When HfMo2VC4 in P4/mmm is calculated with r2SCAN, the density of states within about 0.2 eV of the Fermi level is 0.459 states/eV per atom. We ran r2SCAN on the tantalum ruthenium germanide TaRuGe in P6̄m2 and found that its density of states within about 0.2 eV of the Fermi level is 0.466 states/eV per atom, its mean Fermi velocity is 6.200 10⁵ m/s, its Drude plasma energy (mean over directions) is 5.808 eV, its Drude plasma energy (in the basal plane) is 5.104 eV, its Drude plasma energy (along c) is 7.008 eV and its resistivity times mean free path, ρλ (mean over directions) is 9.862 10⁻¹⁶ Ω m². We ran PBEsol on Al₂InP₂Sb in P3m1 and found that its density of states within about 0.2 eV of the Fermi level is 0.158 states/eV per atom, its shear modulus (Hill average) is 25.73 GPa, its Young's modulus (Hill average) is 67.85 GPa, its elastic constant C11 is 95.25 GPa, its elastic constant C12 is 42.41 GPa and its elastic constant C13 is 40.60 GPa. We ran rev-vdW-DF2 on the tantalum lead phosphide TaPbP in P4/nmm and found that its density of states within about 0.2 eV of the Fermi level is 0.458 states/eV per atom. We ran WC on the hafnium lead carbide Hf₂PbC in P6₃/mmc and found that its density of states within about 0.2 eV of the Fermi level is 0.385 states/eV per atom. We ran WC on the Sr-Pt-Zn compound SrPt₂Zn₃ in P6/mmm and found that its density of states within about 0.2 eV of the Fermi level is 0.346 states/eV per atom. We ran N12 on the hafnium vanadium palladium silicide HfVPd₂Si₄ in P4/mmm and found that its density of states within about 0.2 eV of the Fermi level is 0.550 states/eV per atom, its shear modulus (Hill average) is 26.17 GPa, its Young's modulus (Hill average) is 75.06 GPa, its elastic constant C11 is 212.9 GPa, its elastic constant C12 is 176.6 GPa and its elastic constant C13 is 175.6 GPa. When NbOsAs in F-43m (on the lattice of NbOsSb) is calculated with revTPSS, the density of states within about 0.2 eV of the Fermi level is 0.046 states/eV per atom.